Calculated properties

[r2SCAN] monoclinic K₂MgNp₃O₁₂ (C2/m, No. 12): ΔHf = -2.71 eV/atom
[r2SCAN] orthorhombic MoRh₂Zn₂ (Cmmm, No. 65): ΔHf = -0.26 eV/atom
[r2SCAN+rVV10] tetragonal Cs₂HgGeTe₄ (I4̄2m, No. 121): ΔHf = -0.66 eV/atom
[r2SCAN+rVV10] K2CuTaS4 (Fddd): ΔHf = -1.24 eV/atom
[r2SCAN] orthorhombic AgPdSbS₃ (P2₁2₁2₁, No. 19): ΔHf = -0.33 eV/atom
[r2SCAN] cubic NbCo₅ (F4̄3m, No. 216): ΔHf = 0.01 eV/atom
[r2SCAN+rVV10] orthorhombic Ca₃AlAs₃ (Cmce, No. 64): ΔHf = -1.25 eV/atom
[r2SCAN] orthorhombic Y₇Pt₂Se₂ (Imm2, No. 44): ΔHf = -1.27 eV/atom